With HSE06//r2SCAN+rVV10, we obtain for the reaction F(g) → F(surface) on initially bare Si0.5Ge0.5(100), with buckled dimers (p(2×2)), after adsorbing 9.8 F per nm² (simulation cell with a 1.23 nm² cross-section parallel to the surface) (remark: r2SCAN+rVV10 missed its lab check on metals; a rebuilt layer, which a real surface needn't reach; one random arrangement of the alloy) a mean energy of reaction for building up this coverage from zero of -5.18 eV. Calculations on the reaction 1/2 H2(g) → H(surface) on initially bare CoSi2(111), ending in a Si-Co-Si trilayer, after adsorbing 12.8 H per nm² (simulation cell with a 1.10 nm² cross-section parallel to the surface) with rev-vdW-DF2//r2SCAN+rVV10 (remark: not checked against measurements) yield a mean energy of reaction for building up this coverage from zero of -0.31 eV and a mean ΔE_rxn from 8.2 nm⁻² up to this coverage of -0.17 eV.